Simulation summary

r2SCAN+rVV10 run on Ir(111) on SiO2(001) (α-cristobalite structure) finished: interfacial spacing d = 1.89 Å
r2SCAN+rVV10 run on polar orthorhombic hafnia-type HfO₂(210) with a Ta(110) overlayer finished: interfacial spacing d = 1.38 Å
r2SCAN+rVV10 run on PbO(001) with a Li(110) overlayer finished: interfacial spacing d = 2.99 Å
r2SCAN+rVV10 run on corundum-type Al₂O₃(01−12) with an Al₃Sc(111) overlayer finished: interfacial spacing d = 1.95 Å
r2SCAN+rVV10 run on Ti-ended Ti₂AlC(0001) with an Ir(111) overlayer finished: interfacial spacing d = 2.24 Å
r2SCAN+rVV10 run on BaO(001) with an Ag(111) overlayer finished: interfacial spacing d = 2.99 Å
r2SCAN+rVV10 run on corundum-type In₂O₃(0001) with a TiN(001) overlayer finished: interfacial spacing d = 2.14 Å
r2SCAN+rVV10 run on SnO₂(101) with a Pd(111) overlayer finished: interfacial spacing d = 1.85 Å